Simulation summary

NpO2 [Fm-3m], (110) surface, 7.5 Å film; DFT-PBEsol; magnetic moment per atom 1.00 μB/atom